rhombohedral Ba3GeO5 in R3m, No. 160 / HSE06 / high-frequency dielectric constant 3.21 / refraction index 1.79 / n_max − n_min 0.010 / electronic zero-frequency reflectivity R(0) 0.080 / electronic polarizability volume 17.7 Å³ per formula unit [lab value: Ba3GeO5 (tetragonal): refractive index = 1.91 (at 589 nm, greatest principal value)]
monoclinic Ca7NbSi4O17F in Pc, No. 7 / r²SCAN / high-frequency dielectric constant 2.99 / vibrational part of the static dielectric constant 8.37 / refraction index 1.73 / n_max − n_min 0.018 / electronic zero-frequency reflectivity R(0) 0.071 / electronic polarizability volume 37.3 Å³ per formula unit